DFT results

Compound & Symmetry & Case & Theory & Result \\
\hline
ordered Ga$_{0.75}$Al$_{0.25}$P & P-43m & aluminum-site cobalt, an ordered alloy & DFT-r2SCAN & d$_{NN}$(Co–P) at q = +1 2.20 Å; distance of the Co atom from the lattice site, charge +1 0.05 Å; d$_{NN}$(Co–P) at q = 0 2.24 Å; distance of the Co atom from the lattice site, charge 0 0.00 Å; d$_{NN}$(Co–P) at q = -1 2.27 Å; distance of the Co atom from the lattice site, charge -1 0.00 Å \\
ordered In$_{0.5}$Al$_{0.5}$P & P-4m2 & aluminum-site cobalt & DFT-r2SCAN & d$_{NN}$(Co–P) at q = +1 2.20 Å; distance of the Co atom from the lattice site, charge +1 0.06 Å; d$_{NN}$(Co–P) at q = -1 2.33 Å; distance of the Co atom from the lattice site, charge -1 0.00 Å; d$_{NN}$(Co–P) at q = -2 2.29 Å; distance of the Co atom from the lattice site, charge -2 0.14 Å \\